Calculated properties

Within MACE-MPA-0 (machine-learned potential), AlNaS2 in R-3m, rhombohedral is found to have a compression modulus of 60 GPa.
Within rVV10, ScSiSe3 in R-3 is found to have a compression modulus of 33 GPa.
Within PET-OMat-S (machine-learned potential), Lu2SeSn in R-3m, rhombohedral is found to have a compression modulus of 63 GPa.
Within MACE-MPA-0 (machine-learned potential), GeLi2O4Rb2 in C2/m, monoclinic is found to have a compression modulus of 62 GPa.
Within DFT-PBEsol, ordered Rb0.5K0.5TlBrCl in P2/m, monoclinic is found to have a compression modulus of 19 GPa.
Within DFT-PBEsol, Al6As5GaP2 in R3m, rhombohedral is found to have a compression modulus of 76 GPa.
Within DFT-PBEsol, O6SnSrW in P312, trigonal is found to have a compression modulus of 93 GPa.
Within DFT-PBEsol, LiSbS in P21/m is found to have a compression modulus of 31 GPa.